Calculated properties

CaIr2GaSi [P4/nmm] by DFT (PBEsol) -> density of states within about 0.2 eV of the Fermi energy 0.321 states/eV per atom, VRH shear modulus G 56.11 GPa, E_VRH 150.4 GPa, elastic stiffness constant C11 228.6 GPa, elastic stiffness constant C12 109.3 GPa, elastic stiffness constant C13 126.1 GPa
Ba1 Ca2 Sn1(001) slab [Cmcm], 9.0-Å-thick slab by DFT (PBEsol) -> vacuum work function 2.45 eV
Cu1 Rh4 Sb3 Sr2 [C222] by hybrid DFT (HSE06) -> density of states within about 0.4 eV of the Fermi energy 0.443 states/eV per atom
A15 Mo3Sn [Pm-3n], Ir on the Sn site (Ir_Sn), 1 in every 8 substituted by DFT (r2SCAN) -> a-axis length 5.079 Å, mean dopant–neighbour distance over the 12 closest atoms 2.785 Å, relative variation of the volume per atom -0.863 %